Simulation summary

ZnSe (F-43m, no. 216), intrinsic stacking fault (ISF) on (111), ε∥ = −2% (biaxial, in-plane, tension positive) by HSE06 on r2SCAN geometries → step in an electron's potential energy across the fault (going towards the cation face) 0.003 eV
SiC (P6₃mc, no. 186), double Shockley-type stacking fault (DSSF) with Zhdanov notation (6,2) on (0001), 4H stacking, Zhdanov sequence taken in the direction of the Si face, stretched by 3% along the plane normal, with the work term for that stress held constant by LDA on r2SCAN geometries → step in an electron's potential energy across the fault (going towards the cation face) -0.181 eV
InP (P6₃mc, no. 186), extrinsic-type stacking fault on the (0001) plane by HSE06 on r2SCAN geometries → step in an electron's potential energy across the fault (going towards the cation face) -0.052 eV
ZnO (P6₃mc, no. 186), I2-type BSF on (0001), biaxially stretched by 2% in the plane by PBEsol on r2SCAN geometries → step in an electron's potential energy across the fault (going towards the cation face) -0.237 eV
AlN (P6₃mc, no. 186), (0001) intrinsic stacking fault with ...ABABCBCB... stacking, biaxially stretched by 2% in the plane by HSE06 on r2SCAN geometries → step in an electron's potential energy across the fault (going towards the cation face) -0.366 eV
AlAs (F-43m, no. 216), intrinsic stacking fault (ISF) on (111), ε∥ = −2% (biaxial, in-plane, tension positive) by PBEsol on r2SCAN geometries → step in an electron's potential energy across the fault (going towards the cation face) 0.033 eV
InAs (F-43m, no. 216), intrinsic stacking fault (ISF) on (111), ε∥ = −2% (biaxial, in-plane, tension positive) by HSE06 on r2SCAN geometries → step in an electron's potential energy across the fault (going towards the cation face) 0.017 eV
ZnTe (F-43m, no. 216), extrinsic-type stacking fault on the (111) plane by LDA on r2SCAN geometries → step in an electron's potential energy across the fault (going towards the cation face) -0.028 eV
CdSe (F-43m, no. 216), hexagonal stacking inclusion, four layers thick, on (111), both boundaries taken together by LDA on r2SCAN geometries → step in an electron's potential energy across the fault (going towards the cation face) 0.077 eV
GaP (F-43m), intrinsic stacking fault on (111) by LDA on r2SCAN geometries → step in an electron's potential energy across the fault (going towards the cation face) -0.018 eV
GaAs (F-43m, no. 216), intrinsic stacking fault (ISF) on (111) by HSE06 on r2SCAN geometries → step in an electron's potential energy across the fault (going towards the cation face) 0.004 eV
BeTe (F-43m, no. 216), extrinsic-type stacking fault on the (111) plane by PBEsol on r2SCAN geometries → step in an electron's potential energy across the fault (going towards the cation face) -0.046 eV
ZnS (F-43m, no. 216), coherent twin interface on the (111) plane, twin related by rotation about the plane normal, not by reflection by HSE06 on r2SCAN geometries → step in an electron's potential energy across the fault (going towards the cation face) 0.015 eV
CdS (P6₃mc, no. 186), (0001) intrinsic stacking fault with ...ABABCBCB... stacking by HSE06 on r2SCAN geometries → step in an electron's potential energy across the fault (going towards the cation face) -0.043 eV
BAs (F-43m), inclusion of four hexagonally stacked layers on (111), both faces together by PBEsol on r2SCAN geometries → step in an electron's potential energy across the fault (going towards the cation face) -0.128 eV
GaN (P6₃mc, no. 186), cubic stacking inclusion, four layers thick, on (0001), both boundaries taken together by LDA on r2SCAN geometries → step in an electron's potential energy across the fault (going towards the cation face) -0.352 eV
AlSb (F-43m, no. 216), extrinsic-type stacking fault on the (111) plane by HSE06 on r2SCAN geometries → step in an electron's potential energy across the fault (going towards the cation face) 0.008 eV